{"formula": "SrCdSn2O6", "sg": "R3", "xc": "r2SCAN meta-GGA", "me* [m_0]": 0.24}
{"formula": "LaAgOS", "sg": "Cmme", "xc": "r2SCAN meta-GGA", "K0 [GPa]": 78}
{"formula": "CaInN", "sg": "P4/nmm", "case": "in the unit cell of SrInN", "xc": "DFT (PBEsol)", "D(E) averaged from about 0.2 eV below to about 0.2 eV above EF [states/eV per atom]": 0.146}
{"formula": "TlAgCd2F4Cl2", "sg": "I4mm", "case": "under 1 GPa", "xc": "PET-OMat-S (machine-learned potential)", "remark": "doubtful: it relaxed to a cell whose proportions differ from the given one's by over 8%; without LO-TO splitting", "highest phonon wavenumber at q = 0 (without LO–TO splitting) [cm⁻¹]": 431}
{"formula": "MgCdZnO3", "sg": "P3m1", "xc": "r2SCAN meta-GGA", "volume per atom [A^3/atom]": 13}
{"formula": "ZnSF", "sg": "C2", "xc": "r2SCAN meta-GGA", "highest phonon frequency at q = 0 for the cell used in the calculation [cm⁻¹]": 524.3}
{"formula": "Al2NP", "sg": "P-4m2", "xc": "r2SCAN+D3(BJ)", "calculated energy gap [eV]": 1.7}
{"formula": "CdPbP2", "sg": "I-42d", "xc": "r2SCAN meta-GGA", "remark": "without LO-TO splitting", "highest phonon wavenumber at q = 0 (without LO–TO splitting) [cm⁻¹]": 309}
{"formula": "Ba2AuIn3", "sg": "Cm", "case": "ε_biax = +1.5% in the (001) plane", "xc": "DFT (PBEsol)", "remark": "without LO-TO splitting", "highest phonon wavenumber at q = 0 (without LO–TO splitting) [cm⁻¹]": 132}
{"formula": "FeCo4Al3", "sg": "P4/mmm", "xc": "MACE-MPA-0 (machine-learned potential)", "K0 [GPa]": 188}
{"formula": "Sr2RuGaO6", "sg": "Fm-3m", "xc": "r2SCAN meta-GGA", "remark": "not the ground state", "volume per atom [A^3/atom]": 12}
{"formula": "Ca6SSe5", "sg": "C2/m", "xc": "HLE17", "remark": "doubtful", "me* [m_0]": 0.50}
{"formula": "Y3CuSnSe7", "sg": "P63", "case": "in the unit cell of La3CuSnSe7", "xc": "HSE06 hybrid DFT", "calculated min. direct gap [eV]": 2.281}
{"formula": "TiTaNbRu3", "sg": "P3m1", "xc": "PET-MAD-S 1.6 (machine-learned potential)", "E_f [eV atom⁻¹]": -0.5}
{"formula": "AlNbO4", "sg": "F-43m", "xc": "r2SCAN meta-GGA", "me* [m_0]": 2.39}
{"formula": "K2TiRuF6", "sg": "Fm-3m", "xc": "r2SCAN meta-GGA", "remark": "doubtful: the gap is so narrow that the bands may be crossed or inverted", "calculated energy gap [eV]": 0.1}